With DD-PBE0, we obtain for interstitial O in amorphous InGaZnO4 of low density (5.24 g/cm³) (at a site where it rests at charge 0 as a peroxide ion, with O bonded to Ga at 1.93 Å, In at 2.28 Å, and O bonded to Zn at 1.96 Å, In at 2.22 Å) (remark: a learned potential made the glass; not checked against measurements, and a related check on crystals missed; a single hole may be bound too weakly; one site in one model; a lower form of another sort isn't counted) a correlation energy U of -0.62 eV.